Ni(ClO3)2 (P21/c) by HSE06 hybrid DFT => cutoff MFP giving half of the total lattice thermal conductivity at room temperature by the BTE with the HSE06 hybrid functional 13.4 nm, relative contribution of four-phonon processes to the scattering of heat-carrying modes at room temperature, from the Boltzmann transport equation with HSE06 28.0 %
FeCrO3 (#33) by HSE06 hybrid DFT => cutoff MFP giving half of the total lattice thermal conductivity at room temperature by the BTE with the HSE06 hybrid functional 56.4 nm, relative contribution of four-phonon processes to the scattering of heat-carrying modes at room temperature, from the Boltzmann transport equation with HSE06 4.4 %
CaTi2O4 (#63) by HSE06 hybrid DFT => cutoff MFP giving half of the total lattice thermal conductivity at room temperature by the BTE with the HSE06 hybrid functional 36.1 nm, relative contribution of four-phonon processes to the scattering of heat-carrying modes at room temperature, from the Boltzmann transport equation with HSE06 7.3 %, increase in lattice thermal conductivity on isotopic purification at room temperature (HSE06) 1.1 %
Bi2CoMnO6 (#15) by HSE06 hybrid DFT => cutoff MFP giving half of the total lattice thermal conductivity at room temperature by the BTE with the HSE06 hybrid functional 16.5 nm, relative contribution of four-phonon processes to the scattering of heat-carrying modes at room temperature, from the Boltzmann transport equation with HSE06 9.9 %
spinel MnCr2S4 (Fd-3m) by HSE06 hybrid DFT => cutoff MFP giving half of the total lattice thermal conductivity at room temperature by the BTE with the HSE06 hybrid functional 155.5 nm, relative contribution of four-phonon processes to the scattering of heat-carrying modes at room temperature, from the Boltzmann transport equation with HSE06 4.6 %
langasite-type Ba3Fe3NbSi2O14 by HSE06 hybrid DFT => cutoff MFP giving half of the total lattice thermal conductivity at room temperature by the BTE with the HSE06 hybrid functional 23.6 nm, relative contribution of four-phonon processes to the scattering of heat-carrying modes at room temperature, from the Boltzmann transport equation with HSE06 9.3 %
Gd3GaO6 (#36) by HSE06 hybrid DFT => cutoff MFP giving half of the total lattice thermal conductivity at room temperature by the BTE with the HSE06 hybrid functional 48.8 nm, relative contribution of four-phonon processes to the scattering of heat-carrying modes at room temperature, from the Boltzmann transport equation with HSE06 6.9 %
MgNi3O4 (#123) by HSE06 hybrid DFT => cutoff MFP giving half of the total lattice thermal conductivity at room temperature by the BTE with the HSE06 hybrid functional 225.6 nm, relative contribution of four-phonon processes to the scattering of heat-carrying modes at room temperature, from the Boltzmann transport equation with HSE06 5.9 %
CaFeSn(PO4)3 (R3c) by HSE06 hybrid DFT => cutoff MFP giving half of the total lattice thermal conductivity at room temperature by the BTE with the HSE06 hybrid functional 27.8 nm, relative contribution of four-phonon processes to the scattering of heat-carrying modes at room temperature, from the Boltzmann transport equation with HSE06 26.1 %
Ho3OsO7 (#20) by HSE06 hybrid DFT => cutoff MFP giving half of the total lattice thermal conductivity at room temperature by the BTE with the HSE06 hybrid functional 27.9 nm, relative contribution of four-phonon processes to the scattering of heat-carrying modes at room temperature, from the Boltzmann transport equation with HSE06 22.6 %